Computed values

| Crystal | Space group | Case | Functional | Result |
|---|---|---|---|---|
| MoNbTi₆C₄ | R3m, rhombohedral | Va(Ti)⁰ (site 2 of 2), 24-atom cell | HISS | electronic DOS in a window of about ±0.4 eV centered on the Fermi energy 0.427 states/eV per atom |
| Ag9Cu9Al17In | R3m | - | TM | electronic DOS in a window of about ±0.4 eV centered on the Fermi energy 0.303 states/eV per atom |
| Sc₂MgBr₆ | C2/m, monoclinic | - | rVV10 | electronic DOS in a window of about ±0.4 eV centered on the Fermi energy 0.528 states/eV per atom |
| Al₂CuO₄ | I4₁/amd, tetragonal | - | LDA+U | electronic DOS in a window of about ±0.4 eV centered on the Fermi energy 0.421 states/eV per atom; spin polarisation in the vicinity of the Fermi level -87.05 %; maximum local spin moment 0.577 μB |
| Pt₃TiSe₈ | P2/m, monoclinic | - | DFT (LDA) | electronic DOS in a window of about ±0.4 eV centered on the Fermi energy 0.328 states/eV per atom |
| Al₁₀Cu₃Ru₂ | P1̄, triclinic | Al(Cu)⁰ (site 2 of 2), 30-atom cell | DFT (r2SCAN) | electronic DOS in a window of about ±0.4 eV centered on the Fermi energy 0.358 states/eV per atom |
| VTi₄O₈ | C2/m, monoclinic | - | DFT-PBEsol | electronic DOS in a window of about ±0.4 eV centered on the Fermi energy 0.441 states/eV per atom; spin polarisation in the vicinity of the Fermi level 23.72 %; maximum local spin moment 1.035 μB |
| BiMoTi₄ | C2/m, monoclinic | Pb(Bi), 1 in 6 | vdW-DF3-opt2 | electronic DOS in a window of about ±0.4 eV centered on the Fermi energy 0.923 states/eV per atom |